Calculated properties

Q: What does HSE give for the H-F pair (H$_{\mathrm{i}}$–F$_{\mathrm{i}}$) in wurtzite gallium mononitride (charge +1, spin 1/2, about C1 symmetry, nucleus: Ga with 4 N at 1.93 to 1.96 Å, 4.32 Å from the atom with the most spin) (remark: a lower, rearranged state exists)?
A: The nuclear quadrupole coupling constant (NQCC) of gallium-69 is -6.82 MHz, the EFG asymmetry parameter η is 0.07, the atomic spin population (Voronoi partitioning) is 0.007 electrons, the s-orbital spin population in the atom's PAW sphere is 0.001 electrons, the PAW-sphere p spin population of the atom is 0.006 electrons and the N$_{d}$↑ − N$_{d}$↓ in the atom's PAW sphere is 0.002 electrons.

Q: What does ωB97M-V/SMD//B3LYP-D4 give for the fourth intermediate in the aqueous cleavage of the Si-N bond of Si(NH2)2F-NHSiH3 (a cluster model of silicon nitride) by H3PO4 with H3O⁺ (3 further explicit waters, etchant at 1 mol/L, its parts already together, associative path; at this point: adduct)?
A: The Wiberg bond index (WBI) for the Si-N bond to the departing group is 0.49, the intrinsic atomic orbital (IAO) charge on the Si center is 1.81 e and the leaving N atom charge (IAO) is -0.93 e.